Computed values

Calculations on the reaction O-H* + HfCp(NMe2)3 → O-Hf(C5H5)(NMe2)2* + HNMe2 (HfCp(NMe2)3 = (cyclopentadienyl)tris(dimethylamido)hafnium) at a full inhibitor layer of 2,2,6,6-tetramethyl-3,5-heptanedione (enol) (bound by Hthd + OH* → C11H19O2* + H2O; 1.4 per nm²), less one molecule per cell, on a-SiO2 with a surface OH coverage of 4.1 per nm² (1.45 nm² cell, gas at 10 Pa) with transition-state theory on rev-vdW-DF2//r²SCAN+rVV10 (remark: not checked against measurements; from a constrained structure, not a true saddle; one patch of a glass that a learned potential made; the slab has a lower form; with estimated vibrations) yield a log10 of the site-normalized net reaction rate in s⁻¹ at 150 °C, with competing channels neglected of 3.2, a log10 of the site-normalized net reaction rate in s⁻¹ at 250 °C, with competing channels neglected of 1.7 and a log10 of the site-normalized net reaction rate in s⁻¹ at 350 °C, with competing channels neglected of 0.6.
Calculations on the reaction [C3H4F3S]* + MoO2Cl2 → Cl* + [C3H4F3S]MoO2Cl at a full inhibitor layer of CF3C2H4SH (bound by CF3C2H4SH + NH2* → C3H4SF3* + NH3; 3.4 per nm²) on a-Si3N4 with 4.3 NH2/nm² and 4.3 NH/nm² (1.16 nm² cell, gas at 10 Pa) with transition-state theory on ωB97M-V//r²SCAN+rVV10 (remark: not checked against measurements; from a constrained structure, not a true saddle; its edge-sharing tetrahedra may be unusually reactive; one patch of a glass that a learned potential made; the slab has a lower form; the true top may be higher; with estimated vibrations) yield a log10 of the site-normalized net reaction rate in s⁻¹ at 250 °C, with competing channels neglected of 1.0, a log10 of the site-normalized net reaction rate in s⁻¹ at 400 °C, with competing channels neglected of 0.7 and a log10 of the site-normalized net reaction rate in s⁻¹ at 550 °C, with competing channels neglected of 0.6.
Calculations on the reaction MoCl5 → MoCl4* + Cl* at a full inhibitor layer of benzaldehyde (bound by benzaldehyde → C7H5O* + ½ H2; 2.0 per nm²), less one molecule per cell, on bare W(110) (1.48 nm² cell, gas at 10 Pa) with transition-state theory on r²SCAN+rVV10 (remark: not checked against measurements; the product can fall back, so it assumes a further step that takes 1 s; with estimated vibrations) yield a log10 of the site-normalized net reaction rate in s⁻¹ at 250 °C, with competing channels neglected of 0.0, a log10 of the site-normalized net reaction rate in s⁻¹ at 400 °C, with competing channels neglected of 0.2 and a log10 of the site-normalized net reaction rate in s⁻¹ at 550 °C, with competing channels neglected of 0.4.